Computed values

1. the reaction MoCpCl* → MoCl* + (Cp)* on Mo(110): harmonic transition-state theory on r2SCAN+rVV10//rev-vdW-DF2 (remark: the same calculation in rev-vdW-DF2 missed its lab check on barriers) log10(kf/s⁻¹) at 200 °C 7.5, log10(kf/s⁻¹) at 300 °C 8.4, log10(kf/s⁻¹) at 400 °C 9.1, log10 of the site-normalized backward rate constant in s⁻¹ at unit coverages, 300 °C 11.3
2. elementary step CHCHCHCHC(C)O* + O* → CCHCHCHC(C)O* + OH* on Ir(211): harmonic transition-state theory on optB88-vdW//rev-vdW-DF2 (remark: the same calculation in rev-vdW-DF2 missed its lab check on barriers; a much lower path may exist) log10 of the forward rate coefficient in s⁻¹ per surface site at 200 °C, for unit coverages of the reactants -6.8, log10 of the forward rate coefficient in s⁻¹ per surface site at 300 °C, for unit coverages of the reactants -3.4, log10 of the forward rate coefficient in s⁻¹ per surface site at 400 °C, for unit coverages of the reactants -1.0, log10 of the site-normalized backward rate constant in s⁻¹ at unit coverages, 300 °C -1.7
3. reaction Al(CH3CH(CH2)CH3)2(N(CH3)2)* → Al(CH3CH(CH2)CH3)2* + N(CH3)2* on Al-terminated γ-TiAl(110): harmonic transition-state theory on r2SCAN+rVV10//rev-vdW-DF2 (remark: the same calculation in rev-vdW-DF2 missed its lab check on barriers; the slab's lower magnetic state isn't used) log10(kf/s⁻¹) at 200 °C 7.0, log10(kf/s⁻¹) at 300 °C 8.1, log10(kf/s⁻¹) at 400 °C 8.9, log10 of the site-normalized backward rate constant in s⁻¹ at unit coverages, 300 °C 7.2, log10 of the reaction probability per gas-surface collision at 300 °C 0.0
4. the reaction RuCl2(CO)2* → RuCl2(CO)* + CO* on Al-terminated RuAl(100): harmonic transition-state theory on optB88-vdW//rev-vdW-DF2 (remark: the same calculation in rev-vdW-DF2 missed its lab check on barriers) log10(kf/s⁻¹) at 200 °C 0.9, log10(kf/s⁻¹) at 300 °C 3.3, log10(kf/s⁻¹) at 400 °C 4.9, log10 of the site-normalized backward rate constant in s⁻¹ at unit coverages, 300 °C 8.1